[CAM-B3LYP] C10H9IN2O (space group P-1, no. 2): calculated E_gap = 6.79 eV
[DFT-PBEsol] Mg2TiSiN4 (space group Pmn2_1, no. 31), under biaxial strain of +0.5% in the (001) plane: calculated E_gap = 2.60 eV
[PBE0] Cs2KYBr6 (space group I4/mmm): calculated E_gap = 6.15 eV
[GW (G0W0@r2SCAN)] BTe3O3F15 (space group P6_3/m, no. 176), +3% biaxial strain in (0001), no Poisson relaxation: calculated E_gap = 9.14 eV